r2SCAN+rVV10//rev-vdW-DF2 predicts that the reaction Cu(dmap)2* → Cu(dmap)* + dmap* on Al-terminated θ-CuAl2(001) precovered with 21.9 Cu per nm² (1.83 nm² cell, dmap: 1-dimethylamino-2-propoxide) (remark: the same calculation in rev-vdW-DF2 missed its lab check on clean surfaces' barriers; the layer has a lower arrangement that the search missed; the saddle has no imaginary mode on a rigid slab; the layer rearranges into a lower form than its reference; the layer is metastable) has a saddle-point energy with respect to the gaseous reactant of -4.55 eV. HISS predicts that C on O's site in monoclinic ZrO2 (P21/c) (on the O site with 3 Zr neighbours at a mean 2.09 Å, net spin 0 μB at charge +6 and 1 μB at charge +5) (remark: it has rearranged away from the named sites; one charge is never the lowest (negative U); an unsure charge correction; the host also self-traps holes; such barriers missed their lab check, and real ones can be far lower) has a classical hole capture barrier at charge +5 from the configuration coordinate diagram of 0.19 eV and a hole capture barrier from Marcus theory (initial charge state +5) of 0.29 eV. r2SCAN predicts that As on Si's site in NiSi (Pnma) (MnP type structure, 96-site supercell) has a largest principal component of the elastic dipole tensor P of 4.7 eV. r2SCAN+rVV10 gives an MFM capacitor at 0 V (ferroelectric: tetragonal P4mm PbTiO₃ (001), both electrodes: Pt (001)) (17 cation planes thick, ending in PbO, fcc Pt strained to fit the film, abrupt single-domain model, with Ba in place of all the outermost cations at its top interface, polarized toward the top interface) (remark: not checked against measurements; carriers spilled into the film in r2SCAN+rVV10, so barriers and fields reflect a pinned band edge, not the interface) a zero-field polarization Pz of the local structure in the middle of the film of 72.0 μC/cm² and a displacement field D in the middle of the film of 69.7 μC/cm². RPBE//rev-vdW-DF2 predicts that the H-loss step CH₃CCHCCH* → CH₂CCHCCH* + H* on the ScSi(010) slab (Sc/Si-terminated, bulk cell edges c < a < b) has an activation energy from the adsorbed reactant of 0.98 eV. r2SCAN molecular dynamics predicts that the S recoil in WS₂ (2H polytype, bonded to 3 W, 150-atom cell at 0 K, at r2SCAN+rVV10's lattice, kicked along [-1 0.24 0.76 0.03], 38° from pointing at a bonded neighbour, on a line that passes 0.9 Å from the S atom 3.0 Å ahead, one trajectory after a recoil of 20.6 eV) has an elapsed time t at peak PE of 61.5 fs, a distance between the recoiling atom and its original site at the time of maximum PE of 3.74 Å, a shortest S-S interatomic distance in the supercell during the trajectory of 1.69 Å, a minimum S–W distance reached in the cell of 1.78 Å and a shortest W-W interatomic distance in the supercell during the trajectory of 2.78 Å. r2SCAN ΔSCF on r2SCAN+rVV10 geometries gives an O atom (in CO; bonded to C) of the adsorbed product of the step Ni(CO)4 → Ni(CO)3* + CO* on adsorbate-free Rh(111) (coverage 1.01 per nm²) (remark: its lab check passed, but had no case like this; the product may have lower forms) an O 1s core-level binding energy relative to EF (calibrated against one experimental peak) of 530.31 eV. transition-state theory on HSE06-D3(BJ)//r2SCAN+rVV10 gives the reaction H(g) + F* → HF(g) (abstraction by a radical) at a surface C atom on otherwise H-covered diamond(001)-2×1 (a neighbouring C bears H, 1.01 nm² cell) (remark: r2SCAN+rVV10 missed its lab check on barriers) a log10 of the gas-surface reaction rate in s⁻¹ per free site at a reactant gas pressure of 1 Torr and 700 °C of 0.1, a log10 of the gas-surface reaction rate in s⁻¹ per free site at a reactant gas pressure of 1 Torr and 900 °C of 1.1 and a log10 of the gas-surface reaction rate in s⁻¹ per free site at a reactant gas pressure of 1 Torr and 1100 °C of 1.8. r2SCAN molecular dynamics gives one impact of a neutral 25 eV He atom on rearranged form of amorphous Si3N4 with F and NH (incident along the normal, on a line that passes 1.77 Å from H 0.7 Å above the top and 1.30 Å from N at the top, slab at 0 K, depths below the host's highest atom, negative above it) (remark: one trajectory, not a mean; a learned potential made the glass) a substrate kinetic energy Ek at 0.4 fs of 0.00 eV, a substrate kinetic energy Ek at 2.2 fs of 0.00 eV, a substrate kinetic energy Ek at 4.1 fs of 0.00 eV, a substrate kinetic energy Ek at 6 fs of 0.02 eV, a substrate kinetic energy Ek at 8.1 fs of 0.21 eV and a substrate kinetic energy Ek at 10.3 fs of 0.69 eV. harmonic transition-state theory on rev-vdW-DF2 gives the reaction Ir(CH2CHCH2)3* → Ir(CH2CHCH2)2(CH2CHCH)* + H* on Ir(211) precovered with 5.5 H per nm² (1.82 nm² cell) (remark: this method missed its lab check on clean surfaces' barriers; the barrier may be too high, as the path starts above the reactants' lowest state; any barrier to entering the layer is left out; may be too fast, as any rise to the separated fragments isn't counted) a log10(reaction probability per collision from the gas) at 300 °C, site blocking by the layer ignored of 0.0. RPBE//rev-vdW-DF2 predicts that the reaction Al(C2H5)2(dmap)* → Al(C2H5)(dmap)* + C2H5* on Al-terminated NiAl(100) (dmap: 1-dimethylamino-2-propoxide) (remark: no saddle was found on the path) has an energy of the highest point on the proposed path relative to the adsorbed reactant of 0.00 eV and an E_max of the proposed path vs. gas-phase reactant of -0.42 eV. PBEsol gives t-phase HfO₂ (space group P42/nmc) with 6.25 cation% Mg and 6.25 cation% W (stress-free, one quasi-random Hf28Mg2W2O64 cell) (remark: not checked against measurements; the tetragonal cell is distorted, and is tetragonal only on average) an average high-frequency dielectric constant ε∞ of 5.15. PBEsol on r2SCAN geometries gives vacancy-mediated migration of Mg in TaB₂ (P6/mmm) (on Ta's site, paired with a vacancy of Ta) (remark: not checked against measurements; a structure wasn't relaxed in its final electronic state) a solute–vacancy binding energy (positive = attractive) of 0.01 eV. ωB97M-V/SMD//B3LYP-D4 gives the aqueous cleavage of the Ga-As bond of GaCl2(H2O)-AsH2 (a cluster model of GaAs) by HBr (3 further explicit waters, etchant at 1 mol/L, its parts already together, a path on which the metal first binds the new group) (remark: this method missed its lab check; the metal has fewer neighbors than in many solids, so may react far more easily than its film; the metal may hold too few waters; ωB97M-V's barriers on metals are below measured ones) a gas-phase ΔEel part of the activation Gibbs energy at 25 °C of 34.0 kJ mol⁻¹, a ΔΔG‡_solv (continuum model, 25 °C) of 20.3 kJ mol⁻¹, a ΔZPE term of the free-energy barrier ΔG‡ at 25 °C of -11.2 kJ mol⁻¹, a thermal contribution to the activation enthalpy (excluding zero-point energy) at 25 °C of -1.2 kJ mol⁻¹ and an entropy correction (-TΔS) to the Gibbs activation energy at 25 °C of 3.0 kJ mol⁻¹. r2SCAN gives an O atom (bonded to 1 In and 3 Zn; 2.62 Å from the defect) at an O vacancy with one H 2.1 Å away (charge -1; as H on metal; the missing O was bonded to 2 In and 2 Zn; the metals nearest to the vacant site are Zn at 1.7 Å, In at 2.0 Å, Zn at 2.3 Å, In at 2.6 Å and Zn at 2.6 Å) in amorphous In-Zn oxide (In:Zn = 1:3) (remark: such values missed their lab check; a learned potential made the glass; it may ionize in a larger cell; metals trap two of the electrons, and in HSE06 such forms are almost never as stable as charge +1) a nuclear quadrupole coupling constant C_Q of ¹⁷O of -1.43 MHz and an asymmetry parameter η of the electric field gradient tensor of 0.47. PBEsol ΔSCF on r2SCAN+rVV10 geometries gives a C atom (in C2H5Zn; bonded to 3 H and C) of the adsorbed product of the step O-H* + ZnEt2 → O-ZnEt* + C2H6 on a-HfO₂ (6.7 OH/nm²) (coverage 0.84 per nm²) (remark: not checked against measurements; one small patch, and a learned potential made the glass; the product may have lower forms) a C 1s binding energy shift vs. C bonded to 3 H and C in gas-phase DEZ of -1.42 eV. r2SCAN predicts that a Zn atom (bonded to 4 O; 3.63 Å from the defect) at interstitial H (charge -1; as a hydroxyl; nearest metals Zn at 2.4 Å, Ga at 2.4 Å, Zn at 2.5 Å, Zn at 2.6 Å and Ga at 2.6 Å) in a-InGaZnO (In:Ga:Zn = 1:3:6) (remark: such values missed their lab check; a learned potential made the glass; metals trap two of the electrons, and in HSE06 such forms are almost never as stable as charge +1; includes a lasting rearrangement of the glass) has a C_Q (e²qQ/h) of ⁶⁷Zn of -14.4 MHz and an asymmetry parameter η of the electric field gradient tensor of 0.58. HSE06 gives the (In_Ga + Mg_Ga) complex in beta-Ga₂O₃ (C2/m) (charge +1, spin 1, on the Ga site with 6 O at a mean 2.00 Å and the Ga site with 6 O at a mean 2.00 Å, about C1 symmetry, nucleus: Ga with 6 O at 1.92 to 2.12 Å, 2.12 Å from the atom with the most spin) an e²qQ/h for ⁶⁹Ga of 22.3 MHz, a ηQ of 0.10, a Voronoi spin population of the atom of -0.006 electrons, a s-orbital spin population in the atom's PAW sphere of -0.002 electrons and a Np↑ − Np↓ in the atom's PAW sphere of -0.005 electrons. optB88-vdW//rev-vdW-DF2 gives the Ru(acac)2(CO)₂* → Ru(acac)(CO)₂* + acac* step on Ru(10-15) with 8.9 H per 100 Å² preadsorbed (1.69 nm² cell, acac: acetylacetonate) (remark: the same calculation in rev-vdW-DF2 missed its lab check on clean surfaces' barriers; the barrier may be too high, as the path starts above the reactants' lowest state; any barrier to entering the layer is left out; DFT didn't follow the whole path) a saddle-point energy with respect to the gaseous reactant of -1.80 eV. r2SCAN gives an In atom (bonded to 5 O; 2.62 Å from the defect) at an O vacancy (charge 0; the missing O was bonded to 2 In and 2 Zn; nearest metals In at 1.4 Å, Zn at 1.7 Å, In at 2.6 Å, Zn at 2.7 Å and Zn at 3.0 Å) in amorphous ternary oxide containing indium and zinc in a mole ratio of 1 to 1 (remark: not checked against measurements; a learned potential made the glass; it may ionize in a larger cell; with the core hole its sign may differ) an initial-state In 1s core-level binding energy shift relative to the In average in the defect-free film of 0.43 eV and an initial-state In 1s core-level shift (CLS) from the same atom's binding energy in the pristine structure of 0.43 eV. r2SCAN+rVV10 predicts that a freestanding Al₂O₃ thin film with (010) surfaces and 10 cation layers derived from the bulk θ structure (C2/m) (indexed on a 11.8 × 2.9 × 5.6 Å cell, with 6 H2O taken up on each face per 64 Å² cell) (remark: the same calculation in HSE06 missed its lab check; sensitive to the arrangement of H; the k-mesh can miss a band edge) has a bulk-referenced ionization potential (average of the two surfaces) of 5.78 eV. HISS + one-dimensional multiphonon theory with HSE06 coupling gives the (Oᵢ + Oᵢ) complex in InGaZnO₄ (P2/m) (with its cations ordered, net spin 1 μB at charge -1 and 0 μB at charge -2) (remark: one charge is never the lowest (negative U); the pair isn't bound at some charges; other routes probably dominate; such values missed their lab check badly, and real capture can be far faster) a direct multiphonon electron capture cross-section at 300 K, charge state -1 of 1.1e-18 cm². r2SCAN+rVV10//rev-vdW-DF2 gives Al(C₂H₅)₂I adsorbed on the Al-terminated Al₃Ta(110) surface (remark: the same calculation in rev-vdW-DF2 missed its lab check on binding energies; some starts fell apart, so it may be short-lived) a harmonic ΔG_ads at 300 °C, 10 Pa of -0.25 eV and a harmonic ΔG_ads at 400 °C, 10 Pa of 0.04 eV. optB88-vdW//rev-vdW-DF2 gives the surface reaction Ta(CH₃)Cl₂(a) → Ta(CH₃)Cl(a) + Cl(a) on the N termination of ε-TaN(10-11) (remark: this method puts whole depositions too far uphill) a ΔrE for separately adsorbed species of -0.51 eV.